Calculated properties

We ran r2SCAN meta-GGA on Nb4AuSnC2 (P-6m2) and found that its interband ε2 (0.5 eV) is 62, its interband ε2 (0.75 eV) is 67, its interband ε2 (1 eV) is 48, its interband ε2 (1.25 eV) is 49, its interband ε2 (1.5 eV) is 35 and its interband ε2 (2 eV) is 16. We ran r2SCAN meta-GGA on BaPt2Cu (R-3m) and found that its interband ε2 (3 eV) is 7.9 and its interband ε2 (5 eV) is 5.9. When inverse Heusler Mn2RhGa (F-43m) is calculated with r2SCAN meta-GGA, the interband ε2 (0.5 eV) is 40, the interband ε2 (0.75 eV) is 21, the interband ε2 (1 eV) is 13, the interband ε2 (1.25 eV) is 15, the interband ε2 (1.5 eV) is 15 and the interband ε2 (2 eV) is 15. We ran r2SCAN meta-GGA on Au2AgAl (P4/mmm) and found that its interband ε2 (3 eV) is 4.9 and its interband ε2 (5 eV) is 4.4. When BaPtCuAl (R3m) is calculated with r2SCAN meta-GGA, the interband ε2 (3 eV) is 5.3 and the interband ε2 (5 eV) is 3.9. We ran r2SCAN meta-GGA on ordered Ba0.5Sr0.5Si (Amm2) and found that its interband ε2 (3 eV) is 12 and its interband ε2 (5 eV) is 6.2. When ScMgTl2 (P4/mmm) is calculated with r2SCAN meta-GGA, the interband ε2 (0.5 eV) is 33, the interband ε2 (0.75 eV) is 37, the interband ε2 (1 eV) is 56, the interband ε2 (1.25 eV) is 55, the interband ε2 (1.5 eV) is 38 and the interband ε2 (2 eV) is 22. When Ti6WAl5 (Cmmm) is calculated with r2SCAN meta-GGA, the interband ε2 (0.5 eV) is 44, the interband ε2 (0.75 eV) is 45, the interband ε2 (1 eV) is 41, the interband ε2 (1.25 eV) is 34, the interband ε2 (1.5 eV) is 31 and the interband ε2 (2 eV) is 24.